Calculated properties

BiSbSeTe2, sheet, +3% uniaxial strain in its plane, at right angles to a shortest lattice vector; PW91; CBM depth below vacuum: 4.54 eV
SnGeSb4Te8, sheet; RPBE (remark: doubtful); CBM depth below vacuum: 4.77 eV
GaTe, sheet, -2% biaxial strain in its plane; r²SCAN; CBM depth below vacuum: 3.63 eV
PbBi2Se4, sheet, +1% uniaxial strain in its plane, at right angles to a shortest lattice vector; GGA-PBE; CBM depth below vacuum: 5.09 eV
nickel(II) bromide, 2D sheet; GGA-PBE; CBM depth below vacuum: 5.17 eV
mercuric iodide, 2D sheet; GGA-PBE; CBM depth below vacuum: 4.72 eV
SnMgO2, 2D sheet; GGA-PBEsol (remark: doubtful); CBM depth below vacuum: 1.21 eV
Sb2Ge3O9, sheet, +1.5% uniaxial strain in its plane, at right angles to a shortest lattice vector; LAK; CBM depth below vacuum: 1.86 eV